A nearest-neighbor As_{N}–Va_{N} pair in gallium nitride GaN (charge 0, spin 1/2, about Cs symmetry, nucleus: Ga with 2 N at 1.96 to 1.97 Å, 1 As at 2.31 Å and 1 Ga at 2.61 Å, 3.15 Å from the atom with the most spin) was studied in HSE06, where its ⁶⁹Ga nuclear quadrupole coupling eQV_zz/h equals 13.9 MHz, its η_EFG equals 0.05, its integrated spin magnetization in the atom's Voronoi volume equals 0.143 electrons, its atomic s spin population ρ_s (PAW sphere) equals 0.054 electrons, its integrated p spin density inside the atomic PAW sphere equals 0.049 electrons and its d-projected spin magnetization within the atom's PAW sphere equals 0.007 electrons. Within DD-PBE0 on HSE06 geometries, Si on Ga's site next to interstitial O in β-Ga2O3 in C2/m (charge 0, spin 1/2, on the Ga site with 4 O at a mean 1.84 Å, about C1 symmetry, nucleus: Ga with 6 O at 1.93 to 2.10 Å, 2.49 Å from the atom with the most spin) (remark: this charge is never the stable one) is found to have a ⁶⁹Ga nuclear quadrupole coupling eQV_zz/h of 21.1 MHz and an integrated spin magnetization in the atom's Voronoi volume of -0.007 electrons.